orthorhombic Cr2Fe (001) (Fmmm), 11.9 Å thick film by PBEsol -> calculated band gap 0.00 eV
monoclinic Ge2Sb4S3Te5 (Cm), Br dopant on a S site (site 1 of 3), 1 in every 9 substituted by PET-OMAD-S (machine-learned potential) (remark: doubtful: it includes the strain energy of another functional's geometry) -> substitution energy 0.14 eV
Ba2LuIrO6 (Fm-3m), Pb substituting for Ir, 1 in 4 by HSE06 -> net spin moment of the cell 7 μB, largest spin moment on one atom 1.362 μB
Be3N2 (P63/mmc), (10-10) surface, 4.9 Å film by SCAN+rVV10 -> ionization energy 5.28 eV
infinite-layer LaNiO2, C dopant on an O site, 1 in every 16 substituted by PBEsol (remark: doubtful) -> substitution energy 5.55 eV
LiRuF6 (P312), neutral He interstitial, 24-atom cell, from the pure elements by MS-B86bl (remark: doubtful: it includes the strain energy of another functional's geometry) -> formation energy 0.97 eV
trigonal TiNbCSn (P-3m1), neutral vacancy on the Nb sublattice, 32-site supercell, all Δμ = 0 relative to the elemental phases by r2SCAN+SOC -> formation energy 2.58 eV
trigonal CaZn2Bi2 (10-11) (P-3m1), 3.5 Å thick film by r2SCAN -> electron affinity 3.51 eV
SiAs, neutral vacancy on the Si sublattice (site 2 of 3) in a sheet, 36-atom supercell by r2SCAN+D4 -> ionization energy 5.25 eV
Sr3Ca3SnS8 (R-3m) by r2SCAN -> lattice constant a 8.173 Å, lattice constant c 20.49 Å
YGeS (I4/mmm) by vdW-DF3-opt2 -> density of states within about 0.2 eV of the Fermi level 0.346 states/eV per atom
tetragonal La2Pt3AuSi4 (P-4m2), neutral La interstitial, 30-atom supercell by r2SCAN -> largest shift of a host atom 2.121 Å
Ta2W3Mo3 (Pmm2), Ti substituting for Mo (next to 4 Mo, 2 Ta and 2 W), 1 in 12 by r2SCAN+SOC (remark: doubtful: it includes the strain energy of another functional's geometry) -> substitution energy -0.10 eV
rhombohedral V2CS (R-3m) by r2SCAN -> elastic Debye temperature 678.4 K
orthorhombic TiNb2Ge6 (001) (C222), 20.3 Å thick film by r2SCAN+SOC -> work function 4.17 eV
Au3Ag (P63/mmc), neutral Ag vacancy, 24-atom cell, Ag-rich by HSE06 (remark: doubtful: it includes the strain energy of another functional's geometry) -> formation energy 0.88 eV
Pd2Te3 (R-3c), (10-11) surface, 11.5 Å film by HISS (remark: doubtful: it includes the strain energy of another functional's geometry) -> surface energy 0.44 J/m²
Ru2Zn11In (P1), close pair by PBEsol -> density of states within about 0.4 eV of the Fermi level 0.373 states/eV per atom, interaction energy of the pair (negative for attraction) 0.043 eV
orthorhombic MgSn2Sb2 (100) (Cmc21), 9.5 Å thick film by SG4 (remark: doubtful: it includes the strain energy of another functional's geometry) -> surface energy 0.46 J/m²
lithium niobite (LiNbO2) by PBEsol+DMFT -> largest lasting moment of a d shell in the paramagnet 0.033 μB, largest instantaneous moment of a d shell 1.511 μB
hexagonal Mg2Cu3Zn (P63/mmc), Au dopant on a Zn site, 1 in every 6 substituted by PBEsol -> substitution energy -0.17 eV
AgGaS2 (Pmn21), (100) surface, 7.8 Å film by r2SCAN+rVV10 (remark: doubtful: it includes the strain energy of another functional's geometry) -> surface energy 0.38 J/m²
Mo4As3P (Pm) by r2SCAN+SOC (remark: doubtful: the average over energy may be far from the value at the Fermi level itself, and can even change the other way) -> density of states within about 0.4 eV of the Fermi level 0.592 states/eV per atom
orthorhombic CsAlH2 (100) (Cmcm), 5.9 Å thick film by N12-SX -> ionization energy 1.94 eV